DFT results

We ran LAK on r2SCAN geometries on an O atom (bonded to 2 In and 2 Zn at 1.99 to 2.14 Å) in amorphous InGaZnO4 (defect-free, quenched sample 7) (remark: such values missed their lab check; a learned potential made the glass) and found that its oxygen-17 quadrupolar coupling C_Q is -2.59 MHz.